crystal & space group & theory & E_f [eV per atom] \\
\hline
Ni2 Sc1 Zr1 & Fm-3m, #225 & GAM & -0.3 \\